Computed values

Compound & System & Method & Remark & Result \\
\hline
amorphous ternary oxide containing indium and gallium in a mole ratio of 1 to 5 & Ga atom (neighbours O at 1.81, 1.82, 1.85 and 1.91 Å; nearest metal Ga at 3.17 Å; 2.41 Å from the defect) at interstitial H (charge +1; as a hydroxyl; nearest metals Ga at 2.3 Å, Ga at 2.4 Å, Ga at 2.5 Å, In at 3.1 Å and In at 3.2 Å) & LAK ΔSCF on r2SCAN geometries & not checked against measurements; a learned potential made the glass; without the cell's charged background, about 0.2 eV higher per unit of positive charge & core-electron binding energy shift ΔCEBE of Ga 2p from the Ga mean in the defect-free film -0.04 eV \\
freestanding anatase (I41/amd) TiO$_2$ (112) slab with 6 cation layers & HF coverage of 1 per 29 Å² on each side & one-shot HSE06 on r2SCAN+rVV10 orbitals and geometries & not checked against measurements & surface formation energy (mean of both faces, relative to the crystal and free HF at 0 K) 0.07 J/m^2; [E(slab + n HF) − E(bare slab) − n E(HF)]/n -1.430 eV \\
adsorbate reaction HI* + O* ⟶ OH* + I* on the (111) surface of copper & - & RPBE//rev-vdW-DF2 & probably too high; no saddle, as the path falls straight to the products; the top lies below the separated reactants or products & peak energy of the proposed reaction pathway with respect to the separately adsorbed reactants -0.12 eV \\
gaseous HfI & name: hafnium monoiodide & PBE0-D3(BJ)//ωB97X-D3(BJ) & not checked against measurements; includes a large, rough spin-orbit shift & vertical IE 6.77 eV; adiabatic ionisation potential (AIP) 6.72 eV \\
amorphous Si$_3$N$_4$ with surface densities of 4.3 NH$_2$ and 4.3 NH per nm² & reaction N-H* + EtI → N-C2H5* + HI (EtI = iodoethane), 1.16 nm² periodic slab model & r2SCAN+rVV10 & this method missed its lab check on barriers; its edge-sharing tetrahedra may be unusually reactive; one patch of a glass that a learned potential made; the slab has a lower form & activation barrier relative to the adsorbed state 1.23 eV; E$_{TS}$ relative to the separated reactants 0.63 eV \\
amorphous In-Ga-Zn oxide (In:Ga:Zn = 1:3:2) & O atom (neighbours Ga at 1.89 Å (which has 3 O), Ga at 1.91 Å (4 O), In at 2.18 Å (6 O), Zn at 2.45 Å (5 O); 3.21 Å from the defect) at an O vacancy holding one H (charge 0; as H on metal; the missing O was bonded to 3 Ga; nearest metals Ga at 1.9 Å, Ga at 1.9 Å, Ga at 2.0 Å, Ga at 3.3 Å and Ga at 3.3 Å) & HSE06 on r2SCAN geometries & not checked against measurements; a learned potential made the glass; it may ionize in a larger cell; this form is never the stable one in HSE06 & ¹⁷O isotropic hyperfine coupling constant -93.0 MHz; smallest-magnitude ¹⁷O A-tensor principal component -82.0 MHz; ¹⁷O hyperfine coupling A$_{yy}$ (intermediate-magnitude principal value) -83.0 MHz; largest-magnitude principal component of the oxygen-17 hyperfine interaction -116 MHz \\
amorphous multicomponent oxide with In, Ga and Zn cations in a mole ratio of 1:1:2 & O atom (bonded to 3 In and 1 Zn at 1.98 to 2.30 Å), pristine, quenched model 4 & LAK on r2SCAN geometries & such values missed their lab check; a learned potential made the glass & NQCC C_Q for ¹⁷O 3.09 MHz \\
the gas-phase protolysis TiBr4 + H2O2 → Ti(OOH)Br3 + HBr & - & ωB97M-V//ωB97X-D3(BJ) & this method missed its lab check on transition metals' reaction enthalpies & ΔH of reaction at 298 K -13.4 kJ/mol; molar Gibbs energy change on reaction at 100 °C and a pressure of 1 bar -14.0 kJ/mol; molar Gibbs energy change on reaction at 200 °C and a pressure of 1 bar -14.6 kJ/mol; molar Gibbs energy change on reaction at 300 °C and a pressure of 1 bar -15.4 kJ/mol; molar Gibbs energy change on reaction at 400 °C and a pressure of 1 bar -16.4 kJ/mol \\